Simulation summary

vdW-DF3-opt2 predicts that Ni2CoRuSi8 in R-3m, #166 (3 GPa) has a density of states within about 0.4 eV of the Fermi level of 0.264 states/eV per atom.